Simulation summary

- isolated Rh adatom on Ir(100): r2SCAN+rVV10 nearest-neighbour distance to Ir at the preferred adsorption site 2.56 Å, perpendicular height over the clean surface's highest atom, in the most favorable site 1.71 Å, Bader charge at the lowest-energy site 0.07 e, adatom local spin magnetic moment, magnitude, by Hirshfeld analysis at the energetically most favorable site 0.00 Bohr magnetons